First-principles data

We ran r²SCAN+rVV10 on the reaction RuO4 → RuO3* + O* at a full inhibitor layer of pivalic acid (bound by tBuCOOH → C5H9O2* + ½ H2; 3.8 per nm²) on clean Ru(0001) (in-plane cell area 1.57 nm²) (remark: not checked against measurements; the inhibitors move aside, over an unknown barrier) and found that its ΔE, separated reactants → adsorbed products is -5.74 eV.
When the reaction Si-O + H2O → Si-OH + H-O of one molecule with one Si-O bond in silicon oxycarbide (amorphous, 9 at% C, 0 at% H, model formula Si42C10O64) (attack at the Si of one SiO4 unit, 1.63 Å bond taken as typical, leaving O shared by 2 Si with a bridging angle of 134°) is calculated with r²SCAN+rVV10 (remark: this method missed its lab check on reaction energies; the glass is a bond-switching model; the attacked bond doesn't fully break), the energy of reaction from the separated gas molecule and glass, negative when energetically favored is 0.55 eV.
We ran RPBE//rev-vdW-DF2 on the dissociation of adsorbed AlCl2 into adsorbed AlCl and Cl on Mo(321) (remark: this method puts whole depositions too far uphill) and found that its reaction energy for separately adsorbed reactants and products is -0.88 eV.
We ran r²SCAN+rVV10 on the reaction O-[C3H9Si]* + MoCl5 → O-MoCl4* + [C3H9Si]Cl at a full inhibitor layer of (dimethylamino)trimethylsilane (bound by SiMe3(NMe2) + H* → SiC3H9* + C2H7N; 2.7 per nm²), less one molecule per cell, on amorphous WO3 with 4.1 OH/nm² (model of the native oxide on W) (in-plane cell area 1.46 nm²) (remark: not checked against measurements; one patch of a glass that a learned potential made; other bonds change too) and found that its E(separated products) − E(separated reactants) is 0.65 eV.
We ran rev-vdW-DF2 on SiH2OC(CH3)(CHC(CH3)(O))* → SiHOC(CH3)(CHC(CH3)(O))* + H* on Ni(111) (remark: not checked against measurements) and found that its reaction energy for separately adsorbed reactants and products is -0.41 eV.
When the reaction NH2* → NH* + H* on Co/Si-terminated CoSi(100) is calculated with optB88-vdW//rev-vdW-DF2 (remark: not checked against measurements), the reaction energy for separately adsorbed reactants and products is 0.57 eV.
When the elementary step AlH(CH3)Cl* → AlH(CH3)* + Cl* at the Al/Rh-terminated (110) surface of RhAl is calculated with rev-vdW-DF2 (remark: this method puts whole depositions too far uphill; a bond is so stretched that an adsorbate may be little more than its pieces), the reaction energy for separately adsorbed reactants and products is 0.04 eV.
When the reaction Ti(CH3CH(CH3)O)N* + H* → TiN* + CH3CH(CH3)OH* on N/Ti-terminated TiN(100) is calculated with rev-vdW-DF2 (remark: this method puts whole depositions too far uphill), the reaction energy for separately adsorbed reactants and products is 1.39 eV.
When the reaction [C4H7O2]* + MoCl5 → Cl* + [C4H7O2]MoCl4 at a full inhibitor layer of butanoic acid (bound by nPrCOOH + OH* → C4H7O2* + H2O; 3.4 per nm²) on non-crystalline SiO2 with 4.1 surface OH groups per square nanometer (in-plane cell area 1.45 nm²) is calculated with r²SCAN+rVV10 (remark: not checked against measurements; one patch of a glass that a learned potential made; the separated products may be too high; the slab has a lower form), the E(separated products) − E(separated reactants) is 0.03 eV.
We ran rev-vdW-DF2 on the reaction Al(acac)(CH3)2* → Al(acac)(CH3)* + CH3* on Rh(111) (acac: acetylacetonate) (remark: this method puts whole depositions too far uphill; a bond is so stretched that an adsorbate may be little more than its pieces) and found that its reaction energy for separately adsorbed reactants and products is -0.40 eV.
We ran optB88-vdW//r²SCAN+rVV10 on the reaction O-H* + MoOCl4 → O-MoOCl3* + HCl on hydroxylated ZrO2(-111) in the monoclinic phase, with 4.5 bridging OH/nm² (in-plane cell area 1.33 nm²) (remark: not checked against measurements) and found that its E(separated products) − E(separated reactants) is -2.10 eV.
When the reaction Ru(tmm)(CO)3 → Ru(tmm)(CO)2* + CO (Ru(tmm)(CO)3 = tricarbonyl(trimethylenemethane)ruthenium) on amorphous Si2N2O with surface coverages of 1.7 nm⁻² for NH2, 3.4 nm⁻² for OH and 3.4 nm⁻² for NH (in-plane cell area 1.18 nm²) is calculated with r²SCAN+rVV10 (remark: not checked against measurements; its edge-sharing tetrahedra may be unusually reactive; one patch of a glass that a learned potential made; the slab has a lower form), the ΔE, separated reactants → adsorbed products is 0.55 eV, the E(separated products) − E(separated reactants) is 0.80 eV and the product desorption energy is 0.25 eV.
When the reaction Ir(EtCp)(cod)* → Ir(EtCp)* + cod* on Ir(111) (cod: 1,5-cyclooctadiene) is calculated with r²SCAN+rVV10//rev-vdW-DF2 (remark: this method puts whole depositions too far uphill), the reaction energy for separately adsorbed reactants and products is -2.54 eV.
We ran ωB97M-V//r²SCAN+rVV10 on the reaction CH3* + H* → CH4(g) (recombinative desorption) at two bonded surface atoms (Si-CH3 and C-H) on otherwise H-saturated 4H-SiC(11-20) (in-plane supercell area 1.07 nm²) (remark: not checked against measurements) and found that its net reaction energy to the desorbed, separated products is 2.88 eV, its reaction energy to the adsorbed products, before desorption is 2.65 eV and its E_des of the gaseous product is 0.23 eV.
When the reaction O-H* + Mo(NMe2)4 → O-Mo(NMe2)3* + HNMe2 (Mo(NMe2)4 = tetrakis(dimethylamido)molybdenum) at a full inhibitor layer of bis(dimethylamino)dimethylsilane (bound by SiMe2(NMe2)2 + H* → SiC4H12N* + C2H7N; 1.8 per nm²), less one molecule per cell, on non-crystalline Al2O3 with 7.2 surface OH groups per square nanometer (in-plane cell area 1.11 nm²) is calculated with rev-vdW-DF2//r²SCAN+rVV10 (remark: not checked against measurements; its electronic state is in doubt; one patch of a glass that a learned potential made; the slab has a lower form), the E(separated products) − E(separated reactants) is -0.23 eV.
We ran rev-vdW-DF2 on r²SCAN+rVV10 geometries on the reaction Si-O + HCl → Si-Cl + H-O of one molecule with one Si-O bond in porous organosilica glass (SiCOH) with Me/Si = 2/3 (simulation cell: Si27C18O45H54) (attack on Si bonded to 3 O and 1 C, cleaving one 1.64 Å bond to O that bridges 2 Si at 133°, site chosen for low TS energy) (remark: the same calculation in r2SCAN+rVV10 missed its lab check on reaction energies; the glass is a bond-switching model) and found that its energy of reaction from the separated gas molecule and glass, negative when energetically favored is 0.07 eV.
We ran PBE0-D3(BJ) on r²SCAN+rVV10 geometries on the reaction Si-H + H2 → Si-H + H2 of one molecule with one Si-H bond in hydrogenated silicon nitride glass (SiN:H, H atomic fraction 20%) represented by Si44N62H26 (for one typical Si–H bond of length 1.45 Å, with Si bound to 1 H and 3 N and the departing H bound to 1 Si) (remark: the same calculation in r2SCAN+rVV10 missed its lab check on reaction energies; the glass is a bond-switching model; an exchange, so it measures only a rearrangement of the glass) and found that its reaction energy ΔE (from the isolated molecule and bare glass, byproduct released as gas, negative if favorable) is 0.00 eV.
We ran rev-vdW-DF2 on r²SCAN+rVV10 geometries on the reaction Si-N + NH3 → Si-NH2 + H-N of one molecule with one Si-N bond in amorphous SiCN:H with a hydrogen content of 21 at.% (simulation cell Si46N32C26H28) (lowest among the bonds of this kind examined) (remark: the same calculation in r2SCAN+rVV10 missed its lab check on reaction energies; the glass is a bond-switching model; this glass's gap and easiest reactions may be those of defects) and found that its energy of reaction from the separated gas molecule and glass, negative when energetically favored is -1.02 eV.
When the reaction [C2H3O2]* + MoO2Cl2 → Cl* + [C2H3O2]MoO2Cl* at a full inhibitor layer of acetic acid (bound by AcOH → C2H3O2* + ½ H2; 7.4 per nm²) on clean W(110) (in-plane cell area 1.48 nm²) is calculated with r²SCAN+rVV10 (remark: not checked against measurements), the ΔE, separated reactants → adsorbed products is 0.49 eV.
When the reaction Ru(tmm)(CO)3 → Ru(tmm)(CO)2* + CO (Ru(tmm)(CO)3 = tricarbonyl(trimethylenemethane)ruthenium) at a full inhibitor layer of dichlorodimethylsilane (bound by SiMe2Cl2 + H* → SiC2H6Cl* + HCl; 2.6 per nm²), less one molecule per cell, on a-Si3N4 with 4.3 NH2/nm² and 4.3 NH/nm² (in-plane cell area 1.16 nm²) is calculated with optB88-vdW//r²SCAN+rVV10 (remark: not checked against measurements; its edge-sharing tetrahedra may be unusually reactive; one patch of a glass that a learned potential made; the slab has a lower form), the ΔE, separated reactants → adsorbed products is 0.62 eV and the E(separated products) − E(separated reactants) is 0.75 eV.
We ran optB88-vdW//rev-vdW-DF2 on the reaction SiO* → O* + Si* on Si-terminated IrSi(011) (axes b < a < c) (remark: not checked against measurements) and found that its reaction energy for separately adsorbed reactants and products is 1.41 eV.
When the surface step CH3CH2OH* + I* → CH3CH2O* + HI* on the (111) face of copper is calculated with rev-vdW-DF2 (remark: not checked against measurements), the reaction energy for separately adsorbed reactants and products is 1.50 eV.
We ran optB88-vdW//rev-vdW-DF2 on the reaction ScCp2Cl* → ScCpCl* + (Cp)* on Al/Sc-terminated Al3Sc(111) (remark: this method puts whole depositions too far uphill) and found that its reaction energy for separately adsorbed reactants and products is -0.70 eV.
We ran RPBE//rev-vdW-DF2 on the reaction Ti(cyclo[CCHCHCHCH])(Cp)* → Ti(Cp)* + cyclo[CCHCHCHCH]* on Si-terminated TiSi(210) (axes b < c < a) (remark: this method puts whole depositions too far uphill) and found that its reaction energy for separately adsorbed reactants and products is -0.05 eV.
We ran r²SCAN+rVV10 on the etch step (*Cl)2(*N)GaCl → the surface without it + GaCl3(g) (GaCl3 leaving; once the site has reacted with 3 Cl2) on bare (10-10) surface of GaN (A_cell = 0.99 nm²) (remark: not checked against measurements; it's only for a move to another site) and found that its reaction energy (to the adsorbed products, before desorption) is -1.00 eV.
When the reaction Mo(MeCp)(CO)2(NO) → Mo(MeCp)(CO)(NO)* + CO* (Mo(MeCp)(CO)2(NO) = dicarbonyl(methylcyclopentadienyl)(nitrosyl)molybdenum) on bare Co(0001) (0.84 nm² cell) is calculated with optB88-vdW//r²SCAN+rVV10 (remark: not checked against measurements), the ΔE, separated reactants → adsorbed products is -3.19 eV.
When the reaction Ru(tmm)(CO)3 → Ru(tmm)(CO)2* + CO (Ru(tmm)(CO)3 = tricarbonyl(trimethylenemethane)ruthenium) at a full inhibitor layer of 3-hexyne (bound by hexyne + H* → C6H11*; 2.7 per nm²) on amorphous TiO2 with 4.1 OH per nm² (1.46 nm² cell) is calculated with optB88-vdW//r²SCAN+rVV10 (remark: not checked against measurements; one patch of a glass that a learned potential made), the ΔE, separated reactants → adsorbed products is 1.53 eV and the E(separated products) − E(separated reactants) is 1.86 eV.
When the reaction aniline → NHPh* + H* (by N-H scission) on Cu2O(100) with 5.6 bridging OH per nm² (a model of copper's native oxide) (1.43 nm² cell) is calculated with rev-vdW-DF2//r²SCAN+rVV10 (remark: not checked against measurements), the ΔE, separated reactants → adsorbed products is -0.72 eV.
We ran rev-vdW-DF2 on the reaction AlCpCl2* → AlCpCl* + Cl* on Al-terminated Al3Ta(110) (remark: this method puts whole depositions too far uphill) and found that its reaction energy for separately adsorbed reactants and products is 0.49 eV.
When the reaction Ru(Me-amd)* → Ru(CH3NC(CH3)NCH2)* + H* on Ru/Si-terminated CsCl-type RuSi(110) (Me-amd: N,N'-dimethylacetamidinate) is calculated with RPBE//rev-vdW-DF2 (remark: this method puts whole depositions too far uphill), the reaction energy for separately adsorbed reactants and products is 0.48 eV.
We ran r²SCAN+rVV10//rev-vdW-DF2 on the surface reaction Mo(NH3)Cl3(ads) → MoCl3(ads) + NH3(ads) on Mo/N-terminated β-Mo2N(001) (remark: this method puts whole depositions too far uphill; the program warned about an electronic state) and found that its reaction energy for separately adsorbed reactants and products is 0.18 eV.
We ran RPBE//rev-vdW-DF2 on the elementary step SiH3I* + * → SiH3* + I* on C54-TiSi2(111) with Si termination (remark: not checked against measurements; a pose with a barely broken bond is lower) and found that its reaction energy for separately adsorbed reactants and products is -0.45 eV.